{"compound": "ZrSiO4", "space_group": "F-43m", "system": "(110) surface, 8.8 Å film", "method": "r2SCAN", "electron affinity (EA) [eV]": 4.59}
{"compound": "tolbachite (CuCl2)", "system": "2D slab, 4 monolayers", "method": "PBE0", "calculated band gap E_g [eV]": 3.15}
{"compound": "1T-SnSe2", "space_group": "P-3m1", "system": "neutral Sn-on-Se antisite, 27-atom cell", "method": "r²SCAN+D3(BJ)", "average displacement of first-nearest-neighbor atoms away from the defect site [Å]": -0.144, "largest host-atom relaxation distance [Å]": 0.212}
{"compound": "face-centered cubic Pt", "system": "(001)-oriented surface, d_slab = 7.9 Å", "method": "r2SCAN", "WF [eV]": 5.70, "expt.": "Pt (Fm-3m): work function 5.4 eV"}
{"compound": "YScTa2O8", "space_group": "P2", "method": "r2SCAN", "remark": "doubtful", "harmonic average of the effective mass of holes over crystal directions [mₑ]": 2.683}
{"compound": "CoAg", "space_group": "P-6m2", "system": "(11-20) surface, 9.3 Å film", "method": "PBEsol", "surface energy σ [J m-2]": 1.20}
{"compound": "HfTiO4", "space_group": "Pmc21", "system": "neutral Ti-on-Hf antisite, 24-atom cell, from the pure elements", "method": "PET-OMat-S (machine-learned potential)", "formation energy E_f [eV]": 1.18}
{"compound": "NiAs-type NiBi", "space_group": "P63/mmc", "system": "(10-10)-oriented surface, d_slab = 3.6 Å", "method": "LDA", "WF [eV]": 4.58}